{"formula": "ordered NbSe1.5Te0.5", "sg": "P-6m2", "case": "ordered, space group P3m1, 15% unlike pairs", "xc": "SevenNet-0 (machine-learned potential)", "remark": "doubtful: it includes the strain energy of another functional's geometry", "energy relative to the P3m1 order with 20% unlike pairs [meV/atom]": 6.587}
{"formula": "Cd4SSeTe2", "sg": "P3m1", "case": "ordered, space group P3m1, 10% unlike pairs", "xc": "SevenNet-l3i5 (machine-learned potential)", "energy relative to the P3m1 order with 20% unlike pairs [meV/atom]": 0.372}